{"compound": "CuAl2-type Ta2Ni", "space_group": "No. 140", "method": "derived from Eliashberg theory (on r2SCAN's linear response, with PBEsol's spin-orbit correction)", "depairing current density without defects [MA/cm²]": 14.7}
{"compound": "CaTi3Bi4", "space_group": "Fmmm", "method": "derived from Eliashberg theory (on r2SCAN's linear response, with PBEsol's spin-orbit correction)", "depairing current density without defects [MA/cm²]": 0.00}
{"compound": "tetragonal HfTaN", "space_group": "No. 129", "method": "derived from Eliashberg theory (on r2SCAN's linear response, with PBEsol's spin-orbit correction)", "depairing current density without defects [MA/cm²]": 33.6}
{"compound": "α-pentatantalum trisilicide", "space_group": "No. 140", "method": "derived from Eliashberg theory (on r2SCAN's linear response, with PBEsol's spin-orbit correction)", "depairing current density without defects [MA/cm²]": 0.00}
{"compound": "orthorhombic Ba3Pd6Pb5", "space_group": "No. 71", "method": "derived from Eliashberg theory (on r2SCAN's linear response, with PBEsol's spin-orbit correction)", "depairing current density without defects [MA/cm²]": 2.22}